Simulation summary

Calculations on the etch step (*Si)(*SiH)2Si• + BCl3(g) → (*Si)(*SiH)2SiCl + BCl2(g) (the dangling bond taking Cl from BCl3) on Si(110), with one H on each top Si atom (1.25 nm² cell) with r2SCAN+rVV10 yield an outward dipole moment of the cell at the TS relative to the unreacted surface of -0.43 e Å, a Hirshfeld charge on the reacting Si atom at the transition state of 0.09 e, a Hirshfeld charge on the reacting B atom at the transition state of 0.04 e, a Hirshfeld charge on the reacting Cl atom at the transition state of 0.02 e and a Δμ⊥ per cell (outward positive, post-step minus pre-step surface, any gas product gone) of -0.10 e Å.
Calculations on the etch step (*Ge)(*Si)(*SiH)GeH + HCl(g) → (*Si)(*SiH)GeHCl + *GeH (HCl breaking the Ge-Ge back bond) on hydrogen-passivated Si0.5Ge0.5(100)-2×1 surface with a single H bonded to every dimer atom (at the Ge initially bonded to H (1.54 Å), Si (2.40 Å), Si (2.46 Å) and Ge (2.44 Å), breaking its 2.44 Å bond, 1.22 nm² cell) with r2SCAN+rVV10 (remark: one random arrangement of the alloy) yield a Δμ⊥ per cell (outward positive, post-step minus pre-step surface, any gas product gone) of -0.22 e Å.
Calculations on the reaction O-Ti(C5H5)(NMe2)2* + NH3 → O-Ti(C5H5)(NH2)(NMe2)* + HNMe2 (co-reactant's ligand exchange; following O-H* + TiCp(NMe2)3 → O-Ti(C5H5)(NMe2)2* + HNMe2; the grafted Ti is bonded to one O of the surface) on α-cristobalite SiO2(101) surface with 4.9 single silanol groups/nm² (periodic cell with a 1.63 nm² cross section) with r2SCAN+rVV10 yield a μ_after − μ_before for the surface in this step (per cell, outward component, without any gaseous product) of 0.26 e Å.
With r2SCAN+rVV10, we obtain for the etch step (*Ge)2(*GeBr)GeBr + HF(g) → (*Ge)2(*GeBr)GeF + HBr(g) (HF replacing Br) on Br/Ge(100)-(2×1) with Br-Ge-Ge-Br dimers (periodic slab with a lateral area of 1.28 nm²) an outward dipole moment of the cell at the TS relative to the unreacted surface of 0.04 e Å, a Hirshfeld charge on the reacting Ge atom at the transition state of 0.17 e, a Hirshfeld charge on the reacting Br atom at the transition state of -0.04 e, a Hirshfeld charge on the reacting F atom at the transition state of -0.19 e, a Hirshfeld charge on the reacting H atom at the transition state of 0.06 e and a Δμ⊥ per cell (outward positive, post-step minus pre-step surface, any gas product gone) of -0.06 e Å.